First-principles data

Formula	Case	Theory	Remark	ΔBE(Ti 2p3/2) vs. the substrate peak [eV]
bare (110) surface of rutile TiO2	Ti atom (in Cl3Ti; bonded to 3 Cl, and to 3 O of the surface) of the adsorbed product of the step TiCl4 → TiCl3* + Cl*, coverage = 0.87/nm2	HSE06 ΔSCF on r2SCAN+rVV10 geometries	its lab check passed, but had no case like this; the product may have lower forms; less sure for a transition metal in a compound	-0.29
bare TiN(100)	surface Ti atom (bonded to 5 N, and to F of the adsorbate; 0.1 Å below the adsorbate-free surface's top heavy atom; one of 2 alike) beside intact adsorbed CH2F2, coverage 0.86 per nm²	PBEsol ΔSCF on r2SCAN+rVV10 geometries	its lab check passed, but had no case like this	0.06
clean C54-TiSi2(001) slab	surface Ti atom (bonded to 8 Si, and to I and Ti of the adsorbate; level with the adsorbate-free surface's top heavy atom; one of 2 alike) beside intact adsorbed TiI4, coverage = 0.64/nm2	RPBE ΔSCF on r2SCAN+rVV10 geometries	its lab check passed, but had no case like this; the thin slab distorts; the surface is metastable, as it has a lower form; partly dissociated, with a bond stretched by over 18%	0.51